Computed values

Calculations on a single copper adatom on a pseudomorphic cobalt monolayer on copper (100) with transition-state theory on RPBE with PBEsol's prefactor (remark: not checked against measurements; the added element's arrangement is assumed; the prefactor is assumed, and may be tenfold off) yield a rate per path of exchange with a surface atom (25 °C) of 7.3e+06 s⁻¹, a rate per path of exchange with a surface atom (100 °C) of 1e+08 s⁻¹, a rate per path of exchange with a surface atom (250 °C) of 2e+09 s⁻¹ and a rate per path of exchange with a surface atom (400 °C) of 1.1e+10 s⁻¹.